Simulation summary

Within PBEsol ΔSCF on r²SCAN geometries, a Hf atom (bonded to 7 O at 2.00 to 2.27 Å; 5.2 Å into the monoclinic HfO2(010) from the electrode's outer plane) in a stack of monoclinic HfO2(010) between Pt(111) electrodes (remark: atoms' shifts narrowly missed their lab check; one small model of the interface; the oxide's binding energies are probably too high) is found to have a Hf 4f core-level shift relative to the free HfF₄ molecule (solid BE from EF, molecular BE from E_vac) of -8.88 eV.
an anatase TiO₂ supercell of 8 formula units with 1 Y and 1 P substituting for Ti (lowest arrangement found, stress-free, space group Cm, the ideal anatase cell's axes a ≤ b, single domain at 0 K and fixed strain) was studied in r²SCAN+rVV10 with PBEsol's Born charges and ε∞ (remark: this method missed its lab check; the anatase cell is partly reconstructed), where its mean static relative permittivity equals 25.2, its static dielectric constant ε0 in the a direction equals 25.0, its static κ along the b axis equals 35.4 and its c-axis static κ equals 15.3.